Formula & System & Method & Remark & ⁵¹V HFC tensor eigenvalue with the smallest absolute value [MHz] & ⁵¹V principal hyperfine parameter A_ii of intermediate magnitude [MHz] & A(⁵¹V) principal value (largest in magnitude) [MHz] & ⁵¹V isotropic HFCC (core polarisation only) [MHz] \\
\hline
tetragonal germanium oxide & vanadium at the Ge position, charge 0, spin 1/2, about D2h symmetry, nucleus: V with 6 O at 1.91 to 1.92 Å, part of the defect and with the most spin & HSE06 hybrid DFT & transition-metal guests' couplings missed their lab check; the orbital term is left out, and may be large & -23.1 & 29.8 & -323 & -257 \\